Compound, Space group, System, Theory, Mean tensile surface stress (τ11 + τ22)/2 [N/m]
Cu7Ag, Cmmm, "(010) surface, ending in half a plane of CuAg over 2 Cu", r2SCAN, 2.0
monoclinic BaAu2Sb2 (100), P21/m, "Au-terminated, with BaAuSb beneath", r²SCAN+rVV10, 1.2
rhombohedral Sc2MgO (10-11), R-3m, "terminated by half a layer of Mg, with Sc beneath", r2SCAN, 1.2
BiAsS3, Pnma, "(100) surface, ending in S over As (out of AsS), S, S (out of AsS) and 2 Bi", r²SCAN+rVV10, 0.4
tetragonal BaZnPF (101), P4/nmm, "Ba-terminated, with ZnF beneath", r2SCAN, 0.3
tetragonal Sr2Au4Ge3Si (001), P-4m2, "terminated by half a layer of Au, with Ge beneath", r2SCAN, 0.0
VCrB3, Cmcm, "(131) surface, ending in B over CrB2", r2SCAN, 4.1
monoclinic lead diselenide (110), C2/m, "Se-terminated, with Pb beneath", r²SCAN+rVV10, 0.3